DFT results

| crystal | system | method | remark | stable charge state q for EF at valence-band maximum of β-Ga2O3 [e] | stable charge state q for EF at conduction-band minimum of β-Ga2O3 [e] |
|---|---|---|---|---|---|
| V_O–2F complex near the a-SiO2/β-Ga2O3(-201) interface | 1.0 Å into the β-Ga2O3 from interface 1 | TASK | one site in one model; shallow levels aren't counted | 1 | 0.00 |